DFT results

B2GP-PLYP-D3(BJ)//ωB97X-D3(BJ) run on the gas-phase dissociative electron attachment e⁻ + Hhfac → CF3C(OH)CC(O)CF3 + H⁻, parent molecule: hexafluoroacetylacetone (enol) (remark: not checked against measurements) finished: thermodynamic threshold (T = 0 K) = 4.55 eV
HSE06 ΔSCF on r2SCAN geometries run on 2H-tungsten diselenide (P6_3/mmc), P replacing Se, 2H polytype, at the measured lattice, charge -1, atom: Se with 3 W at 2.52 Å, 3.3 Å from the defect (remark: such values missed their lab check, which had only other elements) finished: ΔEB(Se 3d) relative to the perfect crystal = -0.45 eV